First-principles data

HSE06 run on monoclinic HfO2, Al–N complex (Al_Hf–N_O), charge +1, spin 1/2, on the O site with 3 Hf at a mean 2.08 Å, about C1 symmetry, nucleus: O with 1 N at 1.37 Å and 2 Hf at 2.06 to 2.18 Å, 1.37 Å from the atom with the most spin (remark: this charge is never the stable one) finished: smallest-magnitude principal value of the ¹⁷O hyperfine tensor = 10.4 MHz, intermediate-magnitude principal value of the ¹⁷O hyperfine tensor = 14.0 MHz, ¹⁷O HFC principal value A_ii (greatest in magnitude) = -79.2 MHz, core-polarization contribution to the ¹⁷O isotropic hyperfine coupling constant = 23.6 MHz
HSE06 run on quartz (SiO2) (P3221), Sn–vacancy complex (Sn_Si–Vac_O), charge -1, spin 1/2, about C1 symmetry, nucleus: O with 2 Si at 1.61 to 1.63 Å, 3.76 Å from the atom with the most spin finished: smallest-magnitude principal value of the ¹⁷O hyperfine tensor = -45.4 MHz, intermediate-magnitude principal value of the ¹⁷O hyperfine tensor = -46.4 MHz, ¹⁷O HFC principal value A_ii (greatest in magnitude) = -72.0 MHz, core-polarization contribution to the ¹⁷O isotropic hyperfine coupling constant = 6.01 MHz